Computed values

Crystal & System & Method & Remark & Result \\
\hline
α-cristobalite SiO$_2$(101) surface with a single-silanol density of 4.9 nm⁻² & reaction O-Ru(EtCp)* + H2O → O-Ru(OH)* + EtCpH (co-reactant's ligand exchange; following O-H* + Ru(EtCp)(dmpd) → O-Ru(EtCp)* + Hdmpd; the grafted Ru is bonded to one O and one OH of the surface; dmpd = 2,4-dimethylpentadienyl), 1.63 nm² supercell & r2SCAN+rVV10 & this method missed its lab check on barriers; a lower path may exist; a spin crossing wasn't calculated & activation energy with respect to the adsorbed reactant 1.07 eV; ΔE‡ measured from the infinitely separated reactants 0.12 eV; reverse barrier height with respect to an intermediate 0.33 eV; energetic span δE, max(E$_j$ − E$_i$) with state j after state i, desorption included 3.82 eV \\
Si(111) capped by a monolayer of F, one on each topmost Si & etch step (*Si)SiF3 + HF(g) → *SiH + SiF4(g) (HF breaking the last Si-Si back bond; once the site has reacted with 2 F2), 1.15 nm² supercell & HSE06-D3(BJ)//r2SCAN+rVV10 & r2SCAN+rVV10 missed its lab check on barriers; a lower path may exist; an adsorbed atom starts beneath the surface & reaction barrier with respect to the adsorbed reactant 1.67 eV; relative energy of the transition state, with the separated reactants as zero 1.52 eV; barrier for the reverse step, starting from the adsorbed products 3.67 eV; highest overall barrier between any state and a later state, with the desorption step counted 1.67 eV \\